Relaxed structures from a DFT study of O on N's site next to Si on B's site in BN (P63/mmc); at the measured lattice

They can include metastable forms, forms that only their symmetry keeps from distorting, and reference structures, such as a clean host or a free molecule. Many lattices were held, and may come from another functional. Learned potentials proposed many of the starting structures, and made any amorphous part.

A supercell with the defect (83 B, 83 N, 1 O and 1 Si atoms, charge +1, net moment 1 μB), relaxed in HSE06:
168
Lattice="-8.764 6.5056 -6.661 -8.764 6.5056 6.661 8.764 6.5056 -6.661" pbc="T T T"
N -1.255 13.814 -11.559
O 0.005 11.747 -11.477
B -1.301 12.411 -11.53
B -6.259 13.741 -8.368
N -5.009 14.466 -8.35
B -5.006 15.911 -8.363
N -6.261 16.634 -8.409
B -6.261 9.407 -8.32
B -3.758 9.406 -8.323
B -1.252 9.406 -8.332
B 1.252 9.406 -8.333
B 3.757 9.406 -8.324
N -5.009 10.129 -8.32
N -2.505 10.13 -8.332
N 0 10.13 -8.335
N 2.504 10.129 -8.333
B -5.009 11.574 -8.326
B -2.506 11.574 -8.325
B 0 11.573 -8.324
N -6.26 12.298 -8.338
N -3.757 12.298 -8.326
N -1.252 12.298 -8.336
B -3.756 13.743 -8.328
B -1.253 13.745 -8.316
N -2.504 14.467 -8.32
Si -8.759 16.709 -5.639
N -10.108 15.907 -5.053
N -7.411 15.907 -5.05
N -3.751 5.112 -4.983
N -1.246 5.11 -5.005
N 1.256 5.11 -5.005
N 3.76 5.112 -4.985
B -4.993 5.841 -4.97
B -2.494 5.835 -5.003
B 0.005 5.834 -5.015
B 2.503 5.835 -5.004
B 5.002 5.841 -4.972
N -5.001 7.281 -4.976
N -2.497 7.277 -5.016
N 0.004 7.277 -5.028
N 2.506 7.277 -5.017
N 5.01 7.281 -4.978
B -6.234 8.024 -4.952
B -3.741 8.002 -5.004
B -1.244 8 -5.03
B 1.253 8.001 -5.03
B 3.75 8.002 -5.005
B 6.243 8.024 -4.953
N -3.745 9.444 -5.01
N -1.246 9.444 -5.036
N 1.254 9.444 -5.036
N 3.754 9.444 -5.011
N -8.759 9.457 -4.96
N -6.248 9.455 -4.976
B -10.017 10.176 -4.975
B -7.502 10.176 -4.974
B -4.99 10.17 -4.995
B -2.493 10.168 -5.024
B 0.004 10.168 -5.036
B 2.503 10.168 -5.024
N -10.015 11.614 -4.986
N -7.504 11.614 -4.985
N -4.992 11.609 -4.99
N -2.494 11.611 -5.017
N 0.004 11.613 -5.031
B -8.759 12.332 -4.995
B -6.242 12.322 -4.975
B -3.741 12.334 -4.997
B -1.244 12.336 -5.02
N -8.759 13.781 -5.016
N -6.234 13.762 -4.956
N -3.739 13.778 -4.983
N -1.244 13.781 -5.007
B -10.041 14.465 -4.997
B -7.478 14.465 -4.996
B -4.984 14.496 -4.96
B -2.49 14.505 -4.991
B -6.199 16.66 -4.966
N -6.269 5.113 -4.945
N 6.277 5.113 -4.946
B -7.454 5.905 -4.868
N -7.5 7.308 -4.897
B -8.759 8.031 -4.913
N -4.968 15.948 -4.94
N 0 10.123 -1.883
N -1.253 7.96 -1.757
N 1.252 7.959 -1.757
B -1.258 9.4 -1.818
B 1.258 9.4 -1.818
B 0 11.575 -1.789
B -2.503 2.901 -1.659
B 0 2.902 -1.663
N -3.755 3.624 -1.659
N -1.252 3.624 -1.66
N 1.251 3.624 -1.66
B -6.258 5.068 -1.664
B -3.756 5.069 -1.664
B -1.252 5.069 -1.677
B 1.252 5.069 -1.677
N -7.512 5.793 -1.675
N -5.008 5.792 -1.665
N -2.504 5.792 -1.677
N 0 5.792 -1.694
B -7.512 7.24 -1.655
B -5.008 7.238 -1.667
B -2.506 7.236 -1.707
B 0 7.234 -1.744
N -8.764 7.962 -1.656
N -6.26 7.961 -1.659
N -3.756 7.961 -1.689
B -11.268 9.408 -1.659
B -8.764 9.409 -1.652
B -6.26 9.407 -1.659
B -3.758 9.405 -1.702
N -12.521 10.129 -1.671
N -10.017 10.13 -1.656
N -7.512 10.13 -1.656
N -5.007 10.129 -1.671
N -2.504 10.128 -1.747
B -15.023 11.574 -1.725
B -12.52 11.575 -1.672
B -10.016 11.576 -1.661
B -7.512 11.576 -1.661
B -5.008 11.575 -1.672
B -2.506 11.574 -1.725
N -13.774 12.297 -1.68
N -11.269 12.298 -1.665
N -8.764 12.298 -1.666
N -6.259 12.298 -1.665
N -3.755 12.297 -1.68
N -1.25 12.296 -1.724
B -13.773 13.743 -1.669
B -11.269 13.743 -1.667
B -8.764 13.744 -1.67
B -6.26 13.743 -1.667
B -3.756 13.743 -1.669
B -1.252 13.744 -1.687
N -15.026 14.465 -1.663
N -12.522 14.466 -1.663
N -10.017 14.467 -1.675
N -7.512 14.467 -1.675
N -5.007 14.466 -1.663
N -2.503 14.465 -1.662
N -6.261 5.106 1.644
B -7.511 5.831 1.641
N -2.507 2.95 1.683
B -3.765 3.665 1.665
N -3.763 5.103 1.67
B -5.014 5.828 1.663
B -2.514 5.816 1.685
N -7.511 7.276 1.653
N -5.016 7.273 1.676
N -2.521 7.256 1.703
B -8.76 8.001 1.656
B -6.265 8 1.669
B -3.771 7.99 1.699
N -11.251 9.446 1.678
N -8.759 9.446 1.66
N -6.268 9.446 1.677
N -3.787 9.442 1.718
B -12.49 10.171 1.697
B -10.004 10.171 1.664
B -7.515 10.171 1.663
B -5.029 10.171 1.695
B -2.556 10.155 1.693
N -7.514 5.79 4.937
B -7.513 7.239 4.974
N -8.764 7.96 4.993
